First-principles data

| Crystal | Case | Functional | Remark | Result |
|---|---|---|---|---|
| OH-terminated α-cristobalite SiO2(101) bearing 4.9 single Si–OH groups per square nanometer | O atom (in Cl3H2HfO3Zr; bonded to H and Zr; accepting an H bond from O) of the adsorbed product of the step Zr-O-H* + HfCl4 → Zr-O-HfCl3* + HCl (earlier: ZrCl4 binds at O-H and loses Cl as HCl, then H2O replaces the grafted group's Cl with OH, releasing HCl (three times)), coverage 0.61 per nm² | r²SCAN+rVV10 | the product may have lower forms | bond length O-H 0.96 Å; bond length O-Zr 1.97 Å; hydrogen-bond length from H to its acceptor (accepted from O) 1.89 Å; height above the adsorbate-free surface's top heavy atom 1.7 Å |
| clean (0001) face of Al2O3 in the alpha phase | surface O atom (bonded to H and 3 Al; donating an H bond to O; 0.1 Å below the adsorbate-free surface's top heavy atom) beside reacted HCOOH (split into CHO2 (on Al) and H (on O)), coverage 0.73 per nm² | r²SCAN+rVV10 | other products may be lower | bond length O-H 1.02 Å; shortest bond length O-Al 1.80 Å; longest bond length O-Al 1.99 Å; hydrogen-bond length from H to its acceptor (donated to O) 1.53 Å |